Calculated properties

NH4FeSe2 (C2/m); r2SCAN+rVV10; mass per unit volume 3.50 g/cc; E_hull (compound itself excluded from the hull) -91 meV per atom; cohesive energy of the solid 3.47 eV atom⁻¹
Li5BeZnGe2 (P3m1); r²SCAN; bulk elastic modulus 52 GPa
LiScSi (F-43m); r2SCAN+rVV10; E_hull (compound itself excluded from the hull) 176 meV per atom
NiMn2O6 (Pnnm), element: Li; r2SCAN+U; average Li insertion potential 3.96 V; theoretical specific capacity for lithium insertion 193 mAh/g